First-principles data

* glassy B2O3-SrO (molar ratio 46:54): r²SCAN+rVV10 (remark: a learned potential made the glass) high-frequency dielectric constant 2.65, zero-frequency dielectric constant 8.11
* glassy Hf33.33O66.67, Br-for-O substitution (BrO), site average, EF = 0 at the valence band edge, reference phases: solid Br2, O2 molecule: DFT (r2SCAN) (remark: the same calculation in HSE06 failed its lab check; a learned potential made the glass) formation energy in charge state +1 2.19 eV, formation energy in charge state 0 5.93 eV, formation energy in charge state -1 9.70 eV